Computed values

According to HSE06 on r²SCAN geometries, an O atom (bonded to 4 In; 3.09 Å from the defect) at interstitial H (charge -1; as H on metal; nearest metals Ga at 1.7 Å, In at 1.7 Å, Ga at 2.6 Å, In at 2.9 Å and In at 3.4 Å) in non-crystalline In-Ga oxide of metal composition In:Ga = 3:1 (remark: such values missed their lab check; a learned potential made the glass; usually not the lowest form at this charge; includes a lasting rearrangement of the glass) has a NQCC C_Q for ¹⁷O of -2.87 MHz.

According to rev-vdW-DF2, Sn in place of one Ru atom 4.6 Å below the Ru(10-10) surface (remark: this method missed its lab check on pure metals) has a substitution energy E_sub (Sn from solid α-Sn, Ru to solid Ru) of 0.84 eV.

According to LAK on r²SCAN geometries, an H atom (of a hydroxyl; nearest O at 0.975 and 1.92 Å; its O has Ga at 1.92 Å (which has 4 O), Zn at 2.16 Å (5 O)) at interstitial H (charge +1; as a hydroxyl; nearest metals Ga at 2.3 Å, Zn at 2.4 Å, Zn at 2.6 Å, In at 2.8 Å and In at 2.8 Å) in InGaZnO₄ with an amorphous structure (remark: such values missed their lab check, which had only other elements; a learned potential made the glass; includes a lasting rearrangement of the glass) has a quadrupolar coupling C_Q(²H) of 0.266 MHz and an EFG tensor asymmetry of 0.01.

At the LDA level, tetragonal (P42/nmc) Hf₀.₅Zr₀.₅O₂ doped with 6.25 at.% Ce (cation basis) (clamped to the polar phase's (001) plane at -2% biaxial strain, in its own lowest orientation, one quasi-random Hf15Zr15Ce2O64 cell) (remark: the same calculation in r2SCAN+rVV10 missed its lab check) shows an energy referenced to the polar Pca21 film of 9.1 meV per formula unit.

According to HSE06, C_{O}–V_{O} in baddeleyite (ZrO₂) (charge -1, spin 1/2, on the O site with 4 Zr at a mean 2.21 Å and the O site with 3 Zr at a mean 2.09 Å, about C1 symmetry) has a total spin population on the C atoms of 0.04 electrons, a total spin population on the O atoms of 0.25 electrons and a total spin population on the Zr atoms of 0.70 electrons.

According to r²SCAN+rVV10 with PBEsol's Born charges and ε∞, (Ba, Ta) co-doped rutile TiO₂ with 1 Ba and 2 Ta on Ti sites in 16 formula units (lowest arrangement found, stress-free, space group P1, the ideal rutile cell's axes a ≤ b, single domain at 0 K and fixed strain) (remark: this method missed its lab check; the rutile cell is partly reconstructed; the rutile cell can't hold a distortion that may lower it; the cell is polar, so this may be a frozen ferroelectric's response; undoped rutile TiO2 comes out much too soft) has a lowest principal value of the static dielectric constant κ of 44.5, a middle eigenvalue of ε_static of 159 and a largest principal static dielectric constant of 183.

According to r²SCAN+rVV10, the etch step (*Si)GeH2(OH) + HF(g) → *SiH + GeH2F(OH)(g) (HF breaking the last Ge-Si back bond) on Si(111), with one H on each top Si atom (1.15 nm² cell) has a r(Ge-F) at the TS, bond formed of 2.10 angstrom, a r(Si-H) at the TS, bond formed of 1.72 angstrom, a r(F-H) at the TS, bond broken of 1.32 angstrom, a r(Ge-Si) at the TS, bond broken of 2.76 angstrom and a lower limit of the imaginary vibrational frequency at the transition state of 928 cm⁻¹.

According to LC-ωPBE-D3(BJ)/SMD//B3LYP-D4, In-P bond breaking by OH⁻(aq) in InP modeled as an InCl₂(H₂O)-PH₂ cluster (3 further explicit waters, etchant at 1 mol/L, hydrolysis) (remark: this method missed its lab check; the change with temperature is unreliable; the metal has fewer neighbors than in many solids, so may react far more easily than its film; the metal may hold too few waters; ωB97M-V's barriers on metals are below measured ones) has a lg(k/s⁻¹) per bond from Eyring theory at 80 °C and c(etchant) = 1 mol/L of -0.7.